DFT results

1. H2O* + Cl* → HCl* + OH* on Mo(321) (7.2 Cl/nm² precoverage), surface cell area 1.11 nm²: harmonic transition-state theory on rev-vdW-DF2 (remark: this method missed its lab check on clean surfaces' barriers) lg(k_f/s⁻¹) at 200 °C, site-normalised, unit coverages 4.6, lg(k_f/s⁻¹) at 300 °C, site-normalised, unit coverages 6.0, lg(k_f/s⁻¹) at 400 °C, site-normalised, unit coverages 6.9, 300 °C reverse rate constant per site at unit coverages, log10(k/s⁻¹) 10.3
2. near-interface carbon interstitial in Al2O3/4H-SiC(0001), 0.5 Å into a-Al2O3 from interface 2 (C-face 4H-SiC(000-1)/Al2O3), coordinated by 1 C and 3 Si in charge state +2, by 2 Al, 1 C and 1 Si in charge state -4: r²SCAN (remark: one site in one model; the glass itself may hold the carrier; includes a wider rearrangement of the stack; involves a charge that breaks a bond of the interface's own; not converged with the cell's size; the same calculation in HSE06 missed its lab check) E(-2/-3) − E_V in terms of the 4H-SiC valence band edge 2.38 eV
3. AlH(CH3)2_ad → AlH(CH3)_ad + CH3_ad on F-precovered RuAl(100) (Al-term., 13.0 F_ad/nm²), surface cell area 1.07 nm²: harmonic transition-state theory on rev-vdW-DF2 (remark: this method missed its lab check on clean surfaces' barriers; the surface itself rearranges; the barrier may be too high, as the path starts above the reactants' lowest state; the saddle has no imaginary mode on a rigid slab; the layer rearranges into a higher form than its reference, and a lower one may exist; the saddle is mainly another motion than the bond's breaking) log10 of the forward rate constant in s⁻¹ at 200 °C -1.9, log10 of the forward rate constant in s⁻¹ at 300 °C 0.3, log10 of the forward rate constant in s⁻¹ at 400 °C 1.8
4. a-SiO2 terminated by OH at an areal density of 4.1 nm⁻², band of the Si-O stretch of OH bonded to Hf and Si (one mode per cell) at the reacting site after the step O-H* + O-Hf(OH)3* → (O)2Hf(OH)2* + H2O (earlier: HfCl4 binds at O-H and loses Cl as HCl, then H2O replaces the grafted group's Cl with OH, releasing HCl (three times)), cell area 1.5 nm²: rev-vdW-DF2 (remark: one small patch, and a learned potential made the glass; the product may have lower forms) mean length of the bonds involved in the stretch 1.674 angstrom
5. bare Ru(0001), band of the antisymmetric C-H stretch of CH2 bonded to C and three Ru (one mode per cell) at the reacting site before the step Et* → CH2=CH2* + H* (earlier: Et is adsorbed alone), 1.0 nm² cell: rev-vdW-DF2 (remark: not checked against measurements) absolute IR intensity A per cell (E-field perpendicular to the surface) 0.0 km/mol
6. conversion of [Ag(C3H4N2)(H2O)2]⁺ plus C3H4N2 to [Ag(C3H4N2)2]⁺ plus 2 H2O in aqueous medium, ligand, in any protonation state: imidazole: r²SCAN-D4/SMD//B3LYP-D4 with no outer waters (remark: the same calculation in ωB97M-V/SMD missed its lab check; the method's mean absolute error on like measurements is 10.1 log units) binding constant expressed as log10 K at 25 °C 7.4
7. cubic SrTiO3 (Pm-3m) with W on 12.5% of the Ti sites (2.1×10²¹ cm⁻³), periodic array of neutral dopants, at the undoped r2SCAN lattice, no spin-orbit coupling: HSE06 on r²SCAN geometries (remark: not checked against measurements) shift ΔE of the lowest CBM-derived majority-spin level upon doping -0.692 eV, spectral weight of the lowest CBM-derived majority-spin level 60 %, shift ΔE of the second-lowest CBM-derived majority-spin level upon doping 0.149 eV, spectral weight of the second-lowest CBM-derived level (majority spin) 38 %
8. fluorinated β-Ga2O3(010), with 2.9 terminal F and 8.7 bridging F per nm², surface Ga atom (bonded to 5 O and F; 2.9 Å below the adsorbate-free surface's top heavy atom) beside reacted SiMe3Cl (split into C3H9Si (on F) and Cl (on Ga)), coverage 0.73 per nm²: r²SCAN+rVV10 (remark: the surface is metastable, as it has a lower form; other products may be lower) length of the shortest gallium–oxygen bond 1.91 angstrom, d_max(Ga–O) 2.08 angstrom, Ga-F bond distance 2.01 angstrom
9. luzonite Ga3AlAs4, silicon-on-gallium substitution, ordered phase of the alloy: r²SCAN Bader charge on Si for defect charge state q = +1 1.20 e
10. 4H-SiC, carbon-site vacancy paired with a sulfur-on-carbon substitution, 4H polytype, charge +1, spin 1/2, on the hexagonal site of C and the quasi-cubic site of C, about Cs symmetry, nucleus: Si with 2 C at 2.01 Å, 1 Si at 2.33 Å and 1 S at 2.44 Å, 2.66 Å from the atom with the most spin: PBEsol on HSE06 geometries spin density integrated over the atom's Voronoi cell 0.121 electrons
11. bixbyite In2O3, palladium-on-indium substitution, charge 0, spin 1/2, on the In site with 6 O at a mean 2.18 Å, about Ci symmetry, nucleus: O with 1 Pd at 2.06 Å and 3 In at 2.18 to 2.24 Å, 2.06 Å from the atom with the most spin, mean of 2 alike: HSE ¹⁷O principal hyperfine coupling constant (smallest in magnitude) -10.1 MHz, ¹⁷O A-tensor eigenvalue of intermediate magnitude -10.2 MHz, largest-magnitude principal value of the ¹⁷O hyperfine tensor -19.1 MHz, core contribution to the ¹⁷O Fermi contact term 1.70 MHz
12. tetragonal PbTiO3 (space group P4mm), Rh on Ti's site: r²SCAN (remark: a lower state may be missing; the spin is unsure) number of unpaired spins in charge state -2 1, number of unpaired spins in charge state -3 0.0, Rh site-projected magnetic moment inside the PAW augmentation sphere, defect charge -2 0.81 μB
13. MgZn7Se8 (space group F-43m), Mo on Mg's site, an ordered alloy: HSE (remark: less sure for a partly filled d or f shell; the host's gap may be too narrow) (+/2+) thermodynamic transition level above the valence band edge 0.95 eV, (+/2+) thermodynamic transition level below the conduction band edge 1.54 eV
14. amorphous Zr2Al2O7 network, one Ne atom, at one cell's bottleneck, in a ring of 4 Al, 2 Zr and 6 O atoms, centred 1.69 Å from the nearest atom of the undisturbed glass, closest contact Ne to O 2.23 Å, at the transition state: r²SCAN+rVV10 (remark: a learned potential made the glass; bonds of the glass change) ω_harm of the guest (highest mode, fixed host) 380 1/cm, 2nd highest harmonic vibrational wavenumber of the guest in the rigid glass 280 1/cm
15. monoclinic ZrO2, tantalum-on-zirconium substitution paired with a chlorine-on-oxygen substitution, charge 0, spin 1, on the O site with 3 Zr at a mean 2.09 Å, about C1 symmetry, nucleus: Cl with 1 Ta at 2.36 Å, 2 Zr at 2.44 to 2.61 Å and 3 O at 2.65 to 2.71 Å, part of the defect, 2.36 Å from the atom with the most spin: PBEsol on HSE06 geometries spin density integrated over the atom's Voronoi cell 0.056 electrons
16. an extra Au atom in amorphous Si2N2O, Fermi level at mid-gap: HSE06 on r²SCAN geometries (remark: not checked against measurements; a learned potential made the glass; no lower charge was tried) preferred charge state -1 e
17. bare TiN(100), ordered monolayer of the alcohol C10H5F17O (R-OH → RO* + ½ H2, R = 1H,1H,2H,2H-perfluorodecyl), 3.2 molecules per nm², 2 per cell: BEEF-vdW on rev-vdW-DF2 geometries (remark: not checked against measurements) energy change per molecule on reaction of the gas with the uncoated surface (negative if energy is released) -1.93 eV, φ (uncoated substrate) 3.14 eV
18. alpha-Al2O3 (space group R-3c), Co migration by the interstitial mechanism, path: the lowest for long-range travel along one line, charge +3: GGA-PBEsol (remark: a change of spin could lower the barrier; not checked against measurements) migration barrier E_m 3.35 eV, activation volume for migration (positive when the barrier increases with pressure) 5.6 Å^3
19. cubic MgO (space group Fm-3m, cubic), scandium-on-magnesium substitution paired with a lithium-on-magnesium substitution, lowest-energy configuration for each charge state: HSE (remark: the supercell may bias an open shell's anisotropy; a charge isn't stable at this strain; not checked against measurements) thermodynamic transition level ε(+1/0) relative to the valence band maximum at a hydrostatic volumetric strain of -1.5% -0.005 eV, ε(+1/0) − E_VBM at -2% (001) biaxial strain, lowest-energy orientation -0.065 eV, ε(+1/0) − E_VBM for the lowest-energy orientation under [110] uniaxial stress at -1% strain -0.020 eV, ε(+1/0) − E_VBM for the lowest-energy orientation under [110] uniaxial stress at +1% strain -0.006 eV
20. amorphous In-Zn oxide (In:Zn = 1:2), O atom (bonded to 2 In and 1 Zn; to 2 In and 2 Zn without the defect; 2.88 Å from the defect) at an O vacancy with one H 2.9 Å away (charge -1; as H on metal; the missing O was bonded to 1 In and 3 Zn; the metals nearest to the vacant site are Zn at 1.5 Å, Zn at 1.6 Å, Zn at 1.9 Å, In at 2.7 Å and In at 2.9 Å): HSE06 on r²SCAN geometries (remark: such values missed their lab check; a learned potential made the glass; metals trap two of the electrons, and in HSE06 such forms are almost never as stable as charge +1) C_Q(¹⁷O) 4.08 MHz
21. hydroxylated hexagonal La2O3(0001), with 10.0 OH per nm², Hf atom (bonded to 4 Cl, and to 2 O of the surface) of intact adsorbed HfCl4, coverage 0.83 per nm²: r²SCAN+rVV10 (remark: one of several forms of this termination; the surface is metastable, as it has a lower form; a bond of the surface opens) length of the shortest hafnium–chlorine bond 2.43 angstrom, d_max(Hf–Cl) 2.56 angstrom, min. Hf-O bond length (to surface) 1.97 angstrom, maximum Hf–O bond distance to the substrate 2.15 angstrom, height z (z = 0 at the top heavy atom of the adsorbate-free surface) 1.1 angstrom
22. non-crystalline In–Ga–Zn oxide with [In]:[Ga]:[Zn] = 1:1:4, O atom (of a hydroxyl; neighbours Ga at 1.87 Å (which has 4 O), Ga at 1.94 Å (5 O); H at 0.990 Å; 0.99 Å from the defect) at interstitial H (charge +1; as a hydroxyl; nearest metals Zn at 2.3 Å, Ga at 2.4 Å, Zn at 2.5 Å, Ga at 2.6 Å and Zn at 3.1 Å): r²SCAN with half a core hole (remark: such values missed their lab check; a learned potential made the glass; includes a lasting rearrangement of the glass) O K-edge onset energy relative to that of the same atom in the defect-free cell 1.77 eV, shift in the center of gravity of the O K-edge absorption relative to the same atom without the defect 1.25 eV
23. GaN:Ca,Nb (33.3 and 16.7 cat%, respectively), layered hexagonal structure with the layers fixed flat, unstressed, disorder represented by a single Ga24Ca16Nb8N48 quasirandom cell: HSE06 on r²SCAN+rVV10 geometries (remark: this method missed its lab check) calculated energy gap (counting any defect levels) 2.07 eV
24. Ti5Si3 (space group P63/mcm), interstitial Ga: optB86b-vdW on r²SCAN geometries (remark: not checked against measurements; it pushes an atom of Si off its site) Ga defect formation energy (reference: elemental bulk Ga) 0.37 eV